First-principles data

Task: estimate the r²SCAN+rVV10 result for wurtzite GaN with Gd on 33.3% of the cation sites ((0001) film at -2% biaxial strain, one quasi-random Ga32Gd16N48 cell, lowest unconstrained path found for polarization reversal in 48 formula units) (remark: 4f levels left out).
Answer: transition-state volume per cation 27.21 Å^3, c/a at the transition state 1.692 and calculated electronic band gap (at the transition state) 2.18 eV

Task: estimate the HSE06 result for P on Si's site next to vanadium (V, which isn't a vacancy) on Si's site in 4H-SiC [P63mc] (4H polytype, charge +1, spin 1/2, on the quasi-cubic site of Si and the quasi-cubic site of Si, about C1 symmetry, nucleus: Si with 4 C at 1.88 to 1.89 Å, 3.06 Å from the atom with the most spin) (remark: the isotropic part lacks core polarization).
Answer: ²⁹Si principal hyperfine coupling constant (smallest in magnitude) -28.5 MHz, ²⁹Si principal hyperfine coupling constant (intermediate in magnitude) -28.9 MHz and ²⁹Si HF tensor principal value Aii (largest in magnitude) -34.5 MHz

Q: What does LAK on r²SCAN geometries give for a Zn atom (bonded to 4 O; 2.33 Å from the defect) at interstitial H (charge -1; as a hydroxyl; nearest metals Zn at 2.3 Å, Ga at 2.5 Å, In at 2.7 Å, In at 3.0 Å and Ga at 3.1 Å) in amorphous In-Ga-Zn oxide (In:Ga:Zn = 2:3:1) (remark: such values missed their lab check; a learned potential made the glass; it may ionize in a larger cell; metals trap two of the electrons, and in HSE06 such forms are almost never as stable as charge +1; includes a lasting rearrangement of the glass)?
A: The ⁶⁷Zn quadrupolar coupling constant C_Q is 41.7 MHz.

Task: estimate the RPBE//r²SCAN+rVV10 result for the etch step (*Ge)GeBr3 → *GeBr + GeBr2(g) (GeBr2 leaving; once the site has reacted with 2 Br2) on Ge(100)(2×1) with two Br atoms per dimer (one on each Ge) (in-plane cell area of 1.28 nm²) (remark: not checked against measurements; includes the strain of a crowded layer; may include the relief of strain in an etched pit; other bonds change too).
Answer: reaction energy with the products still on the surface, before desorption -1.97 eV

Q: What does r2SCAN give for antipolar orthorhombic (Pbca) ZrO2 with Be on 3.12% of the cation sites and compensating vacancies on 1.56% of the O sites (clamped to the polar phase's (111) plane at 0% biaxial strain, in its own lowest orientation, one quasi-random Zr31BeO63 cell) (remark: not checked against measurements)?
A: The film energy relative to the polar orthorhombic phase (Pca2_1) film is -3.9 meV per formula unit.

Q: What does rev-vdW-DF2 give for the reaction Mo(CH2CHCH2)Cp(CO)2* → Mo(cyclo[CCHCHCHCH])(CH2CHCH2)(CO)2* + H* on Mo(110) precovered with 11.4 O per nm² (A = 1.75 nm²) (remark: this method missed its lab check on clean surfaces' barriers; the layer has a lower arrangement that the search missed; the layer rearranges into a higher form than its reference, and a lower one may exist; it binds differently on the clean surface)?
A: The ΔETS relative to the clean surface (gas-phase reference for both) is 4.53 eV.

Task: estimate the r²SCAN+rVV10 result for polar orthorhombic (Pca21) ZrO2 with In on 6.25% of the cation sites and compensating vacancies on 1.56% of the O sites ((111) film, +2% biaxial strain, Zr30In2O63 SQS cell, homogeneous polarization switching with polar and spacer layers interchanged).
Answer: average anion displacement relative to the cations 0.497 Å and path-averaged effective charge of an anion -1.95 e

Task: estimate the LAK on r²SCAN geometries result for an O atom (bonded to 1 In, 1 Ga and 1 Zn at 1.84 to 2.04 Å) in amorphous In-Ga-Zn oxide (In:Ga:Zn = 1:2:1) (defect-free, quenched sample 8) (remark: such values missed their lab check; a learned potential made the glass).
Answer: C_Q (e²qQ/h) of ¹⁷O 5.15 MHz

Q: What does rev-vdW-DF2 give for an ordered monolayer of the thiol C12H23F3S (R-SH → RS* + ½ H2, R = 12,12,12-trifluorododecyl) on Ni(111) (clean surface) (molecular coverage 3.85 nm⁻², 1 per periodic cell) (remark: not checked against measurements; uncertain by about 0.2 μB)?
A: The change in spin moment of the ferromagnetic slab upon adsorption is -0.3 μB per molecule.

Q: What does r²SCAN on HSE06 geometries give for the Zn_{Al}-Zr_{Al} associate in w-AlN (charge +1, spin 1/2, about Cs symmetry, nucleus: Al with 4 N at 1.87 to 1.90 Å, 1.9 Å from the atom with the most spin) (remark: the isotropic part lacks core polarization)?
A: The isotropic component of the aluminum-27 hyperfine interaction is -21.8 MHz and the ²⁷Al dipolar hyperfine coupling b (A∥ = a_iso + 2b) is 0.78 MHz.

Task: estimate the PBE0-D3(BJ)/SMD//B3LYP-D4 result for the Sn(OH)3-NHSn(OH)3 + H2O2 reaction (aq, Sn–N cleavage, O–O retained, cluster model of oxidized Sn nitride surface) (plus 3 explicit H2O, etchant conc. 1 M, route beginning with attachment of the incoming group to the metal) (remark: this method missed its lab check; the change with temperature is unreliable; the metal has fewer neighbors than in many solids, so may react far more easily than its film; the metal may hold too few waters; ωB97M-V's barriers on metals are below measured ones; forms with a further bridge, which can be much lower, were left out).
Answer: per-bond log10 TST rate (rate in s⁻¹) for 1 M etchant at T = 80 °C 3.5

Q: What does r²SCAN ΔSCF on r²SCAN+rVV10 geometries give for a C atom (bonded to H, 2 C and Ru, and to Hf of the surface; one of 2 alike) of intact adsorbed Ru(EtCp)2 on clean m-HfO2(001) (surface coverage 0.95 nm⁻²) (remark: its lab check passed, but had no case like this; the surface is metastable, as it has a lower form; partly dissociated, with a bond stretched by over 18%; a bond of the surface opens)?
A: The BE(C 1s) relative to E_vac of the surface prior to adsorption (single-line experimental calibration) is 289.97 eV.